According to DFT (PBEsol), the (010) surface of Mg2SiO4 [Pbam] (8.8 Å film) has an average nearest-neighbor distance ⟨d_NN⟩ of 1.839 Å, a geometric slab thickness excluding atomic radii of 7.500 Å and a smallest interatomic separation of 1.718 Å.

At the PBE+D3(BJ) level, a 2D sheet of α-ZrNBr (layer count 1) shows an average nearest-neighbor distance ⟨d_NN⟩ of 2.347 Å, a thickness between the outermost atoms of 5.964 Å, an a-axis lattice constant of 3.603 Å and a b-axis lattice constant of 4.104 Å.

According to DFT (PBEsol), the ordered Sn₀.₅Si₀.₅O₂(010) surface [No. 14] (d_slab = 4.6 Å) has an average nearest-neighbor distance ⟨d_NN⟩ of 1.764 Å, a geometric slab thickness excluding atomic radii of 4.183 Å and a smallest interatomic separation of 1.692 Å.

At the DFT (PBEsol) level, the fcc Co(001) surface (d_slab = 19.1 Å) shows an average nearest-neighbor distance ⟨d_NN⟩ of 2.431 Å, a geometric slab thickness excluding atomic radii of 17.20 Å and a smallest interatomic separation of 2.403 Å.

According to DFT (PBEsol), the (100) surface of Mg3SSeTe [Imm2] (8.5 Å film) has an average nearest-neighbor distance ⟨d_NN⟩ of 2.506 Å, a geometric slab thickness excluding atomic radii of 6.798 Å and a smallest interatomic separation of 2.402 Å.

According to DFT (PBE), the CdSnTe₃(112̄0) surface [No. 160] (d_slab = 4.4 Å) has an average nearest-neighbor distance ⟨d_NN⟩ of 2.861 Å, a geometric slab thickness excluding atomic radii of 2.679 Å and a smallest interatomic separation of 2.791 Å.

At the DFT (PBE) level, the ordered Hf₀.₅Zr₀.₅N(110) surface [No. 123] (d_slab = 6.8 Å) shows an average nearest-neighbor distance ⟨d_NN⟩ of 2.221 Å, a geometric slab thickness excluding atomic radii of 4.803 Å and a smallest interatomic separation of 2.144 Å.

According to DFT (PBEsol), the ordered Ga₀.₂Al₀.₈As(100) surface [No. 44] (d_slab = 4.0 Å) has an average nearest-neighbor distance ⟨d_NN⟩ of 2.397 Å, a geometric slab thickness excluding atomic radii of 2.485 Å and a smallest interatomic separation of 2.389 Å.